Computed values

When Br2Hg (Cmc21) is measured, the band gap is 3.5 eV (end member of Hg(BrxI1-x)2).
Q: What does optB86b-vdW give for Br$_2$Hg (No. 36)?
A: The calculated band gap is 2.0 eV.

Q: What does DFT-HSE06 give for K$_2$O$_4$ScY (No. 13)?
A: The calculated band gap is 5.5 eV.

Task: estimate the DFT-HSE06 result for BeF$_6$Ti (No. 225).
Answer: calculated band gap 6.4 eV

Q: What does DFT-r2SCAN give for AgNdO$_6$Ti$_2$ (No. 63) (remark: 4f levels left out)?
A: The calculated band gap is 1.6 eV.

Task: estimate the DFT-r2SCAN result for half-Heusler RhSbTh.
Answer: calculated band gap 0.9 eV

Task: estimate the r2SCAN+rVV10 result for IPbTeTl (No. 40).
Answer: calculated band gap 1.5 eV

Q: What does DFT-HSE06 give for CrNaSe$_2$ (No. 166)?
A: The calculated band gap is 1.4 eV.

Q: What does DFT-HSE06 give for Au$_2$O$_4$Zn (No. 70)?
A: The calculated band gap is 2.5 eV.